When BaPbSn2O6 (P4/mmm) is calculated with PBE, the lattice constant a is 4.159 Å, the lattice constant c is 8.308 Å, the density is 7.833 g/cm³, the mean distance to the nearest neighbour is 2.244 Å, the shortest distance from Sn to its first shell of neighbours is 2.054 Å and the longest distance from Sn to its first shell of neighbours is 2.100 Å.
We ran r2SCAN on VNb₃O₈ (Cmmm) (-2% uniaxial strain along [010]) (remark: not the ground state) and found that its lattice constant a is 6.692 Å, its lattice constant b is 6.632 Å, its lattice constant c is 6.129 Å, its density is 5.588 g/cm³, its mean distance to the nearest neighbour is 1.985 Å and its shortest distance from O to its first shell of neighbours is 1.943 Å.